Calculated properties

According to r²SCAN+rVV10, LaRhBi₂(100) (space group #129) has a work function of 3.64 eV.

At the r²SCAN+rVV10 level, the (310) surface of Er5Tl3 (space group I4/mcm) shows a work function of 3.66 eV.

At the r²SCAN level, Sc₃Ag₄Al₄(121) (space group #71) shows a work function of 4.20 eV.

At the r²SCAN level, SrRhAl₄Si₂(102) (space group #123) shows a work function of 4.10 eV.

According to GGA-PBEsol, Hf₄NiGe₄(101) (space group #62) (non-spin-polarized) has a work function of 3.98 eV.

According to r²SCAN, Th₃Si₂(201) (space group #127) has a work function of 3.30 eV.

According to GGA-PBEsol, the (131) surface of La6As5Te (space group C2/m) has a work function of 3.35 eV.

At the r²SCAN level, L12 LuAl₃(111) shows a work function of 4.31 eV.